Simulation summary

tetragonal Au4Ag4Pd (I4/mmm, no. 139)
functional: DFT-r2SCAN
bare intraband plasma frequency ħω_p: 6.62 eV
lowest principal unscreened plasma frequency: 5.98 eV
plasmonic FOM (−Re ε/Im ε) at 633 nm: 1.1
percentage of solar radiation absorbed by an opaque slab: 24 %
daylight transmission at 10 nm thickness: 41 %
energy width ΔE of the hyperbolic window: 0.00 eV

orthorhombic Cu2Sc6Ge (Immm, no. 71)
functional: DFT-r2SCAN
formation enthalpy: -0.32 eV atom⁻¹